{"formula": "hydroxylated monoclinic HfO₂(1̄11) surface (2.3 terminal OH/nm², 2.3 bridging OH/nm²)", "case": "surface O atom (bonded to Hf, and to C of the adsorbate; 0.6 Å above the adsorbate-free surface's top heavy atom) beside intact adsorbed Cr(CO)6, θ = 0.76 nm⁻²", "xc": "r2SCAN+rVV10", "remark": "a bond of the surface opens", "bond length d(O-Hf) [Å]": 2.23, "surface–adsorbate O–C bond length [Å]": 1.28}